Computed values

DFT-PBEsol gives Cl substituting for S (next to 2 Hf and 1 Sn) in a sheet of HfSnS4 (6.25% Cl) a density of states N(E) averaged over approximately E_F ± 0.4 eV of 0.095 states/eV per atom. LAK gives trigonal NbSiC2 (P3m1) a density of states N(E) averaged over approximately E_F ± 0.4 eV of 0.287 states/eV per atom. DFT-PBE predicts that monoclinic HfTiZrNbO8 (P2) has a density of states N(E) averaged over approximately E_F ± 0.4 eV of 0.326 states/eV per atom, an electron spin polarization in an energy window around E_F of 56.89 %, a maximum local spin moment of 0.445 μ_B and a ΔE_mix vs. C222 Hf2ZrNbO8 and C222 Ti2ZrNbO8 of -0.911 meV per atom. r2SCAN+D3(BJ) gives monoclinic MoSeTe (Pm) a density of states N(E) averaged over approximately E_F ± 0.4 eV of 0.294 states/eV per atom. DFT-PBE gives Co at the Ni position (CoNi) (next to 1 Ag, 3 Cu, 6 Ni and 4 Sn) in rhombohedral Ni4AgCuSn2 (R-3m) (6.25% Co doping, in-plane biaxial strain of +1.6%, (0001) orientation (pseudocubic {111})) a density of states N(E) averaged over approximately E_F ± 0.4 eV of 0.628 states/eV per atom, an electron spin polarization in an energy window around E_F of -4.73 %, a net magnetic moment of the simulation cell (spin only) of 0.692 μ_B and a maximum local spin moment of 0.641 μ_B. DFT-PBEsol gives AgSbTeSe (I-4m2) a density of states N(E) averaged over approximately E_F ± 0.4 eV of 0.378 states/eV per atom. DFT-r2SCAN predicts that a neutral Pd interstitial in PdNiSi2 (P21/m) (32-atom cell) has a density of states N(E) averaged over approximately E_F ± 0.4 eV of 0.290 states/eV per atom. LDA (VWN) gives tetragonal TeSe (P4/mmm) a density of states N(E) averaged over approximately E_F ± 0.4 eV of 0.591 states/eV per atom. DFT-PBE predicts that W2MoS9 (Cmmm) has a density of states N(E) averaged over approximately E_F ± 0.4 eV of 0.605 states/eV per atom. DFT-PBE predicts that Si at the Ga position (SiGa) in rhombohedral GaAlNAs (R3m) (1/7 substitution) has a density of states N(E) averaged over approximately E_F ± 0.4 eV of 0.137 states/eV per atom. vdW-DF2 gives Bi at the Se position (BiSe) (next to 3 Ta) in hexagonal TaMoSe4 (P-6m2) (1/16 substitution) a density of states N(E) averaged over approximately E_F ± 0.4 eV of 0.314 states/eV per atom. DFT-PBE gives Mg at the P position (MgP) (4-fold site) in a sheet of PTaC2 (1/8 substitution) a density of states N(E) averaged over approximately E_F ± 0.4 eV of 0.283 states/eV per atom. PBE+D3(BJ) gives Sb at the Te position (SbTe) (site 3 of 6) in monoclinic ZrTiSeTe3 (Pm) (with 8.33% antimony) a density of states N(E) averaged over approximately E_F ± 0.4 eV of 0.436 states/eV per atom. DFT-r2SCAN predicts that cubic LiRuZn2 (Fm-3m) has a density of states N(E) averaged over approximately E_F ± 0.4 eV of 0.469 states/eV per atom. DFT-r2SCAN gives tetragonal Sr2CaReS6 (I4/m) (remark: doubtful: the average over energy may be far from the value at the Fermi level itself, and can even change the other way) a density of states N(E) averaged over approximately E_F ± 0.4 eV of 0.508 states/eV per atom. r2SCAN+D3(BJ) predicts that a neutral Sn vacancy defect (VSn) (next to 3 S and 3 Se) in trigonal Sn2S2SeTe (P3m1) (simulation box of 24 atoms) (remark: doubtful) has a density of states N(E) averaged over approximately E_F ± 0.4 eV of 0.198 states/eV per atom.